1. RhKS2 [R-3m, #166]: AM05 calculated smallest direct gap 1.204 eV
2. AgZnAsO4 [I-4], -0.75% biaxial strain in the (001) plane: DFT-PBEsol static dielectric constant 8.4
3. In5PBi2Sb2 [C2/m, #12]: DFT-HSE06 formation energy 0.01 eV/atom
4. SrZnGaN [P4/nmm]: PET-MAD-S 1.6 (machine-learned potential) shear modulus (Hill average) 35.76 GPa, Young's modulus (Hill average) 91.94 GPa, elastic constant C11 103.5 GPa, elastic constant C12 51.09 GPa, elastic constant C13 49.32 GPa, elastic constant C33 142.9 GPa
5. ZnV3 [Cmmm, #65]: DFT-PBEsol lowest optical phonon at the zone centre (negative if imaginary) 88.32 cm⁻¹, electron-phonon coupling constant λ 0.583, electrons' mean free path at 300 K 3.558 nm
6. Rh4LaMg [F-43m, #216]: TM density of states within about 0.2 eV of the Fermi level 0.956 states/eV per atom
7. W2CaBaO8 [I-4m2, #119], cell parameters taken from BaSrW2O8: DFT-HSE06 (remark: without LO-TO splitting) highest zone-center phonon 984 cm-1
8. NiVBaAs2 [I-4m2, #119]: DFT-r2SCAN magnetic moment 0.22 μB/atom
9. Ga2InB2As5 [R3m, #160], 1.5 GPa: DFT-r2SCAN volume 19.8 Å³/atom
10. Nb2TaSe6H3 [Cm, #8]: HSE06+D3 mean distance from Ta to its 3 nearest neighbours 1.965 Å, mean distance from Nb to its 3 nearest neighbours 1.954 Å
11. zinc-blende SiGe [F-43m], +0.75% uniaxial strain along [110]: PBE0 calculated band gap 1.69 eV [measured: Si0.5Ge0.5 (alloy, amorphous): optical gap = 1.45 eV (film, hydrogenated a-Si,Ge:H, about 50 at.% Ge, glow discharge, Tauc plot)]
12. GaCa2IO6 [R3, #146]: DFT-HSE06 lowest optical phonon at the zone centre (negative if imaginary) 100.6 cm⁻¹